PBEsol on HSE06 geometries predicts that the V_O–Al_Hf complex in monoclinic hafnia (charge +2, spin 1/2, on the O site with 3 Hf at a mean 2.08 Å, about C1 symmetry, nucleus: Al with 5 O at 1.85 to 1.91 Å, part of the defect, 1.86 Å from the atom with the most spin) (remark: the isotropic part lacks core polarization) has a ²⁷Al isotropic hyperfine coupling constant of -23.6 MHz and a ²⁷Al anisotropic hyperfine constant b (A∥ = a + 2b) of 0.96 MHz. LAK on r2SCAN geometries predicts that an H on metal at an O vacancy holding two H (charge +2) in amorphous In-Ga-Zn-O (In:Ga:Zn = 1:1:4) (remark: such values missed their lab check, which had only other elements; a learned potential made the glass) has a site-averaged ²H NMR quadrupolar coupling magnitude C_Q (4 sites) of 0.050 MHz, a smallest absolute ²H quadrupole coupling constant C_Q among 4 sites of 0.041 MHz, a magnitude of the ²H NQCC C_Q, highest of 4 sites of 0.062 MHz and a standard deviation (1σ) of the magnitude of the ²H quadrupolar coupling constant C_Q over 4 sites of 0.009 MHz. scalar-relativistic r2SCAN predicts that an isolated system of one neutral indium atom and one neutral tantalum atom (different orbitals for different spins, lowest state found) has a total spin squared ⟨S²⟩ at an interatomic distance of 2.6 Å of 6.05. scalar-relativistic Hartree-Fock predicts that an isolated system of one neutral zinc atom and one neutral niobium atom (lowest-lying state found, measured from the free-atom dissociation limit) (remark: not checked against measurements) has a two-body interaction energy at 1.3 Å separation of 39.38 eV, a two-body interaction energy at 1.4 Å separation of 27.18 eV, a two-body interaction energy at 1.5 Å separation of 19.09 eV, a two-body interaction energy at 1.6 Å separation of 13.41 eV, a two-body interaction energy at 1.8 Å separation of 6.651 eV and a two-body interaction energy at 2 Å separation of 3.350 eV.